{"formula": "TaMn2Pt", "sg": "P4/mmm, no. 123", "xc": "r2SCAN", "σ_abs/V for a small spherical nanoparticle in water at λ = 400–700 nm [μm²/μm³]": 10, "σ_abs/V for a small spherical nanoparticle in water at λ = 700–1350 nm [μm²/μm³]": 3.6}
{"formula": "Na4YPu3S8", "sg": "R-3m", "xc": "r²SCAN shifted to the HSE06 gap", "RI at 589 nm (polarization ⊥ c)": 2.58, "real part of the refractive index for E ∥ c at 589 nm": 2.18}
{"formula": "Ca2LaGa4", "sg": "Immm, no. 71", "xc": "r2SCAN", "average interband dielectric loss factor ε″ over the 800–2500 nm band": 21}
{"formula": "K3Au3Sb2", "sg": "R-3m", "xc": "r²SCAN+rVV10", "3p-projected electron count per K site in the occupied bands": 6.0, "DOS-weighted average of E − E_VBM over occupied K 3p states [eV]": -14.50, "5d-projected electron count per Au site in the occupied bands": 9.8, "DOS-weighted average of E − E_VBM over occupied Au 5d states [eV]": -3.68, "5s-projected electron count per Sb site in the occupied bands": 1.7, "DOS-weighted average of E − E_VBM over occupied Sb 5s states [eV]": -8.64}